We ran MACE-MPA-0 (machine-learned potential) on tetragonal Pb2SeTe (P4mm, no. 99) and found that its average volume per atom is 33.3 A^3/atom.